1. orthorhombic NaIO2F2 (space group Cmcm): r2SCAN meta-GGA linear pressure coefficient of Eg -52.7 meV/GPa, computed dE_g/d ln V 1.64 eV, computed direct band gap deformation potential ∂Eg,dir/∂ln V 0.98 eV, bulk modulus 31.1 GPa
2. AuSn2Se4 (space group Cc): r²SCAN+rVV10 C46 0.0 GPa
3. hexagonal PdAuAl (space group P-62m): r2SCAN meta-GGA mean atoms-in-molecules (AIM) charge on Pd -0.91 e, mean atoms-in-molecules (AIM) charge on Au -1.00 e, mean atoms-in-molecules (AIM) charge on Al 1.90 e
4. Ba2NdBiO6 (space group C2/m): r2SCAN meta-GGA energy separation between the two highest valence bands 0.03 eV
5. orthorhombic Zr4CoCu3 (space group Pmm2): r2SCAN meta-GGA largest on-site spin moment (sphere-integrated) 1.06 Bohr magnetons
6. tetragonal Ti8Co3Ag (space group P4/mmm): r2SCAN meta-GGA nearest-neighbour bond length d(Ti–Co) 2.59 Å, smallest titanium–titanium separation d_min 2.80 Å, nearest-neighbour bond length d(Ti–Ag) 2.90 Å
7. hexagonal Zr3Rh3Zn2 (space group P63/mcm): r2SCAN meta-GGA V/N 17.1 Å3/atom
8. Sc2IrGa3 (space group P63/mmc): r2SCAN meta-GGA real part of the dielectric constant at a wavelength of 633 nm 8.1, ε″(633 nm) 21